an O vacancy near the interface of amorphous HfO2 on amorphous InGa3Zn2O8, 4.2 Å into the amorphous HfO2 from interface 2, at a site bonded to 3 Hf by hybrid DFT (HSE06) (remark: one site in one model; shallow levels aren't counted; a lower structure may be missing) -> stable charge across the gap of amorphous InGa3Zn2O8 2 e
an O vacancy near the interface of amorphous Al2O3 on amorphous InGa3Zn2O8, 5.2 Å into the amorphous Al2O3 from interface 1 by TASK (remark: one site in one model; shallow levels aren't counted; a lower structure may be missing) -> stable charge across the gap of amorphous InGa3Zn2O8 2 e